Calculated properties

## InAs (indium monoarsenide), silver incorporated on the indium sublattice (AgIn)
r2SCAN+rVV10 results
remark: this charge state isn't settled
nearest-neighbour Ag–As distance, charge state 0: 2.52 Å
off-center displacement of Ag (charge state 0): 0.05 Å

## AlAs (aluminium arsenide), silver incorporated on the aluminum sublattice (AgAl)
DD-RSH-CAM results
remark: this charge state isn't settled
nearest-neighbour Ag–As distance, charge state +1: 2.53 Å
off-center displacement of Ag (charge state +1): 0.02 Å
nearest-neighbour Ag–As distance, charge state 0: 2.54 Å
off-center displacement of Ag (charge state 0): 0.06 Å
nearest-neighbour Ag–As distance, charge state -2: 2.51 Å
off-center displacement of Ag (charge state -2): 0.06 Å